DFT results

Q: What does transition-state theory on rev-vdW-DF2//r2SCAN+rVV10 give for bis(cyclopentadienyl)cobalt adsorbed on a full inhibitor layer of (dimethylamino)trimethylsilane (bound by SiMe3(NMe2) + H* → SiC3H9* + C2H7N; 2.8 per nm²) on amorphous SiO2 with 4.1 OH per nm² (1.45 nm² cell, gas at 10 Pa) (remark: not checked against measurements; one patch of a glass that a learned potential made; the slab has a lower form; with estimated vibrations)?
A: The log10 of the equilibrium fractional coverage by the intact molecule, ignoring reactions (250 °C) is -8.7.